Simulation summary

With DFT (LDA), we obtain for the (0001) surface of UPt3 in P63/mmc (5.0 Å film) (remark: doubtful: it includes the strain energy of another functional's geometry) a specific surface energy of 1.70 J/m^2.